First-principles data

With DFT (LDA), we obtain for the (100) surface of tetragonal yttrium antimonide Y2Sb [P4/nmm] (4.4 Å film) an E_vac − E_F of 3.41 eV.

Calculations on cubic Ti2NbIn intermetallic [Fm-3m] with PET-OMAD-S (machine-learned potential) yield a VRH shear modulus G of 25.99 GPa, a Hill-averaged Young's modulus of 72.91 GPa, a C11 of 141.5 GPa, a C12 of 116.0 GPa, a C44 of 41.72 GPa and a Hill-averaged Poisson ratio of 0.402.

With MGGAC, we obtain for a (110) surface slab of RhCu4Al5 intermetallic (about 9 Å thick ({310} on the underlying cubic axes)) an E_vac − E_F of 4.32 eV.

With PET-OMat-S (machine-learned potential), we obtain for monoclinic Ni6Si7Ge [Pm] a VRH shear modulus G of 45.00 GPa, a Hill-averaged Young's modulus of 122.8 GPa, a highest zone-center phonon frequency of the computed cell of 400.5 1/cm, a mixing enthalpy with respect to R-3m Ni3Si4 and R-3m Ni3Ge4 of 16.91 meV atom⁻¹, a Hill-averaged Poisson ratio of 0.364 and a v_L (polycrystal) of 6.157 km/s.

Calculations on the (10-10) surface of hexagonal UPdIn intermetallic [P-62m] (6.2 Å film) with r²SCAN+SOC yield an E_vac − E_F of 3.15 eV.

Calculations on a sheet of C3NH5Br [P-1] (1 layer) with HSE06+D3 yield a vertical distance between the top and bottom atoms of 4.099 Å, a unit cell dimension a of 5.322 Å and a b-axis lattice constant of 8.852 Å.

Calculations on a neutral missing selenium atom (site 3 of 7) in monoclinic TaMo3Se7Te [Cm] (24-atom cell) with DFT (r2SCAN) yield a DOS within ~0.4 eV of E_F of 0.231 states/eV per atom.

With DFT (LDA), we obtain for the (100) surface of tetragonal Ga5As4Sb [I-4] (18.2 Å film) an IP of 4.67 eV.

Calculations on tetragonal AgCu4Zn5 intermetallic [P4/mmm] with DFT (PBEsol) yield a B_0 of 130 GPa.

Calculations on a neutral Mg-on-La antisite in CaMg2LaAg4 [R-3m] (32-atom cell) with DFT (r2SCAN) yield an average outward displacement of the defect's nearest neighbors of -0.312 Å and a maximum host-atom displacement Δr_max of 0.325 Å.

With hybrid DFT (HSE06), we obtain for a germanium dopant on a niobium site in palmierite-type Ba3Nb2O8 [R-3m] (1 in 4) a theoretical widest gap in the density of states around E_F of 5.183 eV, a theoretical HOMO-LUMO energy gap ΔE_HL of 0.613 eV, a total magnetic moment per cell of 1 μB and a max. atomic spin moment m_s of 0.478 μB.

With hybrid DFT (HSE06), we obtain for cubic TiCu5 intermetallic [F-43m] a B_0 of 136 GPa.

With AM05, we obtain for trigonal Ta4W2Mo3 intermetallic [P-3m1] a DOS within ~0.4 eV of E_F of 0.619 states/eV per atom.

Calculations on Mg substituting for In (next to 12 In) in In7Al [Fm-3m] (1 in 28) with DFT (r2SCAN) (remark: doubtful) yield a DOS within ~0.4 eV of E_F of 0.517 states/eV per atom.

Calculations on the (001) surface of wolframite-type MgWO4 (4.9 Å film) with DFT (PBEsol) yield an IP of 7.78 eV.

With DFT (r2SCAN), we obtain for tetragonal Zr4NbPd3 intermetallic [P4/mmm] a formation energy per atom of -0.44 eV/atom.